B4 MgSe by PBE → average volume per atom 27 Å^3/atom